Simulation summary

Q: What does DFT-r2SCAN give for a (001) film of Ag2Cu3Al (about 13 Å thick (on the ordered crystal's own axes), with Pt for the outermost Ag)?
A: The WF is 4.9 eV.

Task: estimate the DFT-r2SCAN result for the Gd₂AgZn(110) surface [P4/mmm, No. 123] (10.1 Å film).
Answer: WF 3.3 eV